When the reaction [C4H11O3P]* + Ru(tmm)(CO)3 → [C4H11O3P]Ru(tmm)(CO)2* + CO (Ru(tmm)(CO)3 = tricarbonyl(trimethylenemethane)ruthenium) at a full inhibitor layer of butylphosphonic acid (bound by BuPO3H2 + OH* → PC4H10O3* + H2O; 3.8 per nm²), less one molecule per cell, on Ru(0001) surface covered by disordered RuO2 with 3.8 OH/nm² (Ru native-oxide model) (1.57 nm² of surface per supercell) is calculated with optB88-vdW//r2SCAN+rVV10 (remark: not checked against measurements; an unconfirmed saddle; its electronic state is in doubt; one patch of a glass that a learned potential made; the reference layer relaxed to a lower form), the transition-state energy (relative to the separated reactants) is 0.97 eV and the activation barrier (from the adsorbed state) is 1.75 eV.